MgO, Mg-site Cu (Cu_Mg), charge +1, spin 1, about Oh symmetry, nucleus: O with 1 Cu at 2.03 Å and 5 Mg at 2.11 to 2.21 Å, 2.03 Å from the atom with the most spin, mean of 6 alike / HSE06 hybrid DFT / net p-electron spin within the atom's projector augmented-wave sphere 0.132 electrons
ordered Hf₀.₅Zr₀.₅O₂ (Pc, No. 7), Mg-vacancy pair (Mg_Hf–V_O), polar orthorhombic phase, Hf and Zr in alternate (001) planes, charge -1, spin 1/2, on the O site with 2 Hf and 1 Zr at a mean 2.11 Å, about C1 symmetry, nucleus: O with 2 Hf at 2.09 to 2.33 Å and 2 Zr at 2.16 to 2.23 Å, 2.23 Å from the atom with the most spin / HSE06 hybrid DFT / net p-electron spin within the atom's projector augmented-wave sphere 0.015 electrons
monoclinic Ga₂O₃, In-O pair (In_Ga–Oᵢ), charge -1, spin 1/2, on the Ga site with 6 O at a mean 2.00 Å, about C1 symmetry, nucleus: O with 3 Ga at 1.80 to 1.97 Å, 4.54 Å from the atom with the most spin / HSE06 hybrid DFT (remark: this charge is never the stable one) / net p-electron spin within the atom's projector augmented-wave sphere 0.013 electrons
quartz (SiO₂) (P3₂21, No. 154), Hf-O pair (Hf_Si–Oᵢ), charge +2, spin 1, about C1 symmetry, nucleus: O with 2 Si at 1.62 Å, 2.78 Å from the atom with the most spin / HSE06 hybrid DFT / net p-electron spin within the atom's projector augmented-wave sphere 0.011 electrons
m-ZrO₂, Zr-site Ni (Ni_Zr), charge 0, spin 1, about C1 symmetry, nucleus: O with 3 Zr at 2.03 to 2.18 Å, 4.52 Å from the atom with the most spin / HSE06 hybrid DFT (remark: a lower, rearranged state exists) / net p-electron spin within the atom's projector augmented-wave sphere 0.025 electrons
AlN, C-Ga pair (C_N–Ga_Al), charge 0, spin 1/2, about C1 symmetry, nucleus: N with 4 Al at 1.89 to 1.91 Å, 3.02 Å from the atom with the most spin / HSE06 hybrid DFT / net p-electron spin within the atom's projector augmented-wave sphere 0.028 electrons
4H-SiC (P63mc), Be on Si's site next to S on C's site, 4H polytype, charge +1, spin 1/2, on the hexagonal site of Si and the quasi-cubic site of C, about C1 symmetry, nucleus: Be with 2 C at 1.77 Å and 1 S at 2.09 Å, part of the defect, 2.08 Å from the atom with the most spin / HSE06 hybrid DFT / net p-electron spin within the atom's projector augmented-wave sphere 0.033 electrons
A-type La₂O₃, Hf-N pair (Hf_La–N_O), charge +1, spin 1/2, on the O site with 6 La at a mean 2.73 Å, about C1 symmetry, nucleus: N with 1 Hf at 2.32 Å, 1 O at 2.63 Å and 5 La at 2.65 to 3.28 Å, part of the defect and with the most spin / HSE06 hybrid DFT (remark: this charge is never the stable one) / net p-electron spin within the atom's projector augmented-wave sphere 0.519 electrons
ZrSiO4 (I41/amd), P on Si's site next to a vacancy of O, charge 0, spin 1/2, about Cs symmetry, nucleus: O with 1 P at 1.63 Å and 2 Zr at 2.16 to 2.25 Å, 4.31 Å from the atom with the most spin, mean of 2 alike / HSE06 hybrid DFT / net p-electron spin within the atom's projector augmented-wave sphere 0.014 electrons
alpha-Al₂O₃ (R3̄c, No. 167), C-Y pair (C_Al–Y_Al), charge 0, spin 1/2, about C1 symmetry, nucleus: O with 4 Al at 1.85 to 1.98 Å, 2.5 Å from the atom with the most spin / HSE06 hybrid DFT / net p-electron spin within the atom's projector augmented-wave sphere 0.016 electrons
bixbyite In₂O₃, In-site Rh (Rh_In), charge +2, spin 1, on the In site with 6 O at a mean 2.18 Å, about Ci symmetry, nucleus: O with 1 Rh at 1.87 Å and 3 In at 2.28 to 2.45 Å, 1.87 Å from the atom with the most spin, mean of 2 alike / HSE06 hybrid DFT / net p-electron spin within the atom's projector augmented-wave sphere 0.256 electrons
hexagonal BN, B-N pair (B_N–N_B), at the measured lattice, charge +1, spin 1/2, about Cs symmetry, nucleus: N with 3 B at 1.44 to 1.50 Å, 2.65 Å from the atom with the most spin / HSE06 hybrid DFT / net p-electron spin within the atom's projector augmented-wave sphere 0.034 electrons
rutile SnO₂ (P4₂/mnm, No. 136), Ga-Sb pair (Ga_Sn–Sb_Sn), charge +1, spin 1/2, about Cs symmetry, nucleus: O with 1 Ga at 1.99 Å and 2 Sn at 2.07 Å, 2.8 Å from the atom with the most spin, mean of 2 alike / HSE06 hybrid DFT / net p-electron spin within the atom's projector augmented-wave sphere 0.022 electrons
GaN, Ga-site Ru (Ru_Ga), charge +2, spin 1/2, about Cs symmetry, nucleus: N with 1 Ru at 1.93 Å and 3 Ga at 2.02 to 2.03 Å, 1.93 Å from the atom with the most spin / HSE06 hybrid DFT / net p-electron spin within the atom's projector augmented-wave sphere 0.036 electrons
monoclinic HfO2 (P21/c), Al on Hf's site next to interstitial Cu, charge -1, spin 1/2, about C1 symmetry, nucleus: O with 4 Hf at 2.08 to 2.29 Å, 2.47 Å from the atom with the most spin / HSE06 hybrid DFT (remark: this charge is never the stable one) / net p-electron spin within the atom's projector augmented-wave sphere 0.038 electrons
sinoite (Si₂N₂O), Al-B pair (Al_Si–B_Si), charge +1, spin 3/2, about C1 symmetry, nucleus: N with 2 Si at 1.77 Å and 1 Al at 1.90 Å, 2.99 Å from the atom with the most spin / HSE06 hybrid DFT / net p-electron spin within the atom's projector augmented-wave sphere 0.492 electrons
ZnO, Ag-Ga pair (Ag_Zn–Ga_Zn), charge +1, spin 1/2, about C1 symmetry, nucleus: O with 3 Zn at 1.97 to 1.99 Å and 1 Ag at 2.15 Å, 2.15 Å from the atom with the most spin / HSE06 hybrid DFT / net p-electron spin within the atom's projector augmented-wave sphere 0.190 electrons
alpha-quartz GeO2 (P3121), F on O's site next to a vacancy of O, charge 0, spin 1/2, about C1 symmetry, nucleus: O with 2 Ge at 1.73 to 1.79 Å, 1.79 Å from the atom with the most spin / HSE06 hybrid DFT (remark: this charge is never the stable one) / net p-electron spin within the atom's projector augmented-wave sphere 0.040 electrons
cubic Y₂O₃ (Ia3̄, No. 206), Y-site Co (Co_Y), charge +2, spin 3, on the Y site with 6 O at a mean 2.28 Å, about C1 symmetry, nucleus: O with 1 Co at 1.85 Å and 3 Y at 2.47 to 2.59 Å, 1.85 Å from the atom with the most spin / HSE06 hybrid DFT (remark: a lower, rearranged state exists) / net p-electron spin within the atom's projector augmented-wave sphere 0.353 electrons
antiferrodistortive SrTiO₃, Al-H pair (Al_Ti–Hᵢ), charge +1, spin 1/2, about C1 symmetry, nucleus: O with 1 Al at 1.89 Å, 1 Ti at 2.17 Å and 2 Sr at 2.67 to 2.81 Å, with the most spin / HSE06 hybrid DFT (remark: some of the distortion may be the host's own) / net p-electron spin within the atom's projector augmented-wave sphere 0.437 electrons
rutile (TiO₂), Ti-site Y (Y_Ti), charge 0, spin 1/2, about C1 symmetry, nucleus: O with 2 Ti at 1.89 to 1.90 Å and 1 Y at 2.18 Å, 2.67 Å from the atom with the most spin / HSE06 hybrid DFT / net p-electron spin within the atom's projector augmented-wave sphere 0.021 electrons